Computed values

aqueous half-reaction [Cu(OH)3(H2O)]⁻ + H⁺ + e⁻ ⇌ [Cu(OH)2]⁻ + 2 H2O / LC-ωPBE-D3(BJ)/SMD//B3LYP-D4 with no outer waters (remark: the same calculation in ωB97M-V/SMD missed its lab check; the method's mean absolute error on like measurements is 0.44 V) / standard reduction potential vs SHE: 1.26 V
V2GeC (P63/mmc), r2SCAN structure / r²SCAN + Boltzmann transport with a constant mean free path (remark: not checked against measurements) / transverse orbital magnetoresistance Δρ/ρ (averaged over three axes, with field times mean free path at 100 T nm): 0.75 % / transverse orbital magnetoresistance Δρ/ρ (averaged over three axes, with field times mean free path at 1000 T nm): 33 % / longitudinal orbital magnetoresistance Δρ/ρ (averaged over three axes, with field times mean free path at 100 T nm): 0.21 % / longitudinal orbital magnetoresistance Δρ/ρ (averaged over three axes, with field times mean free path at 1000 T nm): 5.9 %
polar orthorhombic (Pca21) Hf0.5Zr0.5O2 with Al on 12.5% of the cation sites, Ge on 6.25% of the cation sites and compensating vacancies on 3.12% of the O sites, stress-free, one quasi-random Hf13Zr13Al4Ge2O62 cell / DFT-PBEsol (remark: not checked against measurements; the polar phase is strongly distorted) / Hill bulk modulus: 152 GPa / Hill shear modulus: 70 GPa
monoclinic O2Zr (P2_1/c, #14), oxygen vacancy defect, in its lowest form at each charge / DFT-r2SCAN (remark: not checked against measurements) / relaxation volume (charge +2, Fermi level at the valence band top): -0.3 Å³ / relaxation volume (charge +2, Fermi level at the conduction band bottom): 0.0 Å³ / slope of the formation energy with tensile biaxial strain in the (001) plane (charge +2, Fermi level at the valence band top): 44 meV/% / slope of the formation energy with tensile strain under uniaxial stress along [100] (charge +2, Fermi level at the valence band top): 45 meV/%